{"formula": "Au5V", "sg": "Cmmm, no. 65", "case": "(1 1 0) surface, Au termination above Au and Au", "xc": "r2SCAN", "work function [eV]": 4.73}
{"formula": "Cd2HgSeS2", "sg": "Cmc21, no. 36", "case": "(1 1 0) surface, HgCdSeS termination above Cd2S2, from the bulk band edges", "xc": "r2SCAN+rVV10", "electron affinity [eV]": 5.16}